- Sr2AuZn4Al3 (space group P-4m2), neutral Sr vacancy, 40-atom cell: r2SCAN N(E) within ~0.4 eV of E<sub>F</sub> 0.388 states/eV per atom
- CuWS<sub>4</sub> (space group No. 15): rev-vdW-DF2 N(E) within ~0.4 eV of E<sub>F</sub> 0.501 states/eV per atom
- HfZrS<sub>3</sub>Te (space group No. 164): HSE06+D3(BJ) N(E) within ~0.4 eV of E<sub>F</sub> 0.190 states/eV per atom
- PtAgCu<sub>2</sub> (space group No. 123), Ni substituting for Ag (NiAg), 1 in every 8 substituted: PBEsol N(E) within ~0.4 eV of E<sub>F</sub> 0.505 states/eV per atom
- AlB2-type NbB2 (space group P6/mmm), Y substituting for Nb, 4.17% Y: r²SCAN+SOC N(E) within ~0.4 eV of E<sub>F</sub> 0.313 states/eV per atom
- HfRh<sub>2</sub>Zn (space group No. 225), Au substituting for Rh (AuRh), 1 in every 16 substituted: r2SCAN N(E) within ~0.4 eV of E<sub>F</sub> 0.396 states/eV per atom
- Hf2Nb7C6 (space group P1): PBEsol N(E) within ~0.4 eV of E<sub>F</sub> 0.342 states/eV per atom, ΔE<sub>mix</sub> vs. R-3m Hf<sub>3</sub>C<sub>2</sub> and R-3m Nb<sub>3</sub>C<sub>2</sub> -20.89 meV atom⁻¹
- WPO4F (space group C2/c), neutral O vacancy (site 1 of 2), 28-atom cell: HSE06 N(E) within ~0.4 eV of E<sub>F</sub> 0.159 states/eV per atom
- NbRuCu (space group No. 107), Hf substituting for Nb (HfNb), 1 in every 9 substituted: r²SCAN+SOC N(E) within ~0.4 eV of E<sub>F</sub> 0.463 states/eV per atom
- Sc<sub>2</sub>Rh<sub>3</sub>Sn<sub>2</sub> (space group No. 160), Bi substituting for Sn (BiSn) (11-fold site), 1 in every 8 substituted: HSE06 N(E) within ~0.4 eV of E<sub>F</sub> 0.241 states/eV per atom
- Hf3Zr3NbN7 (space group Cm): PBEsol N(E) within ~0.4 eV of E<sub>F</sub> 0.321 states/eV per atom
- HfZr<sub>3</sub>Al<sub>2</sub>C<sub>2</sub> (space group No. 156), neutral native C interstitial (C<sub>i</sub>), 32 atoms/cell: HSE06 N(E) within ~0.4 eV of E<sub>F</sub> 0.343 states/eV per atom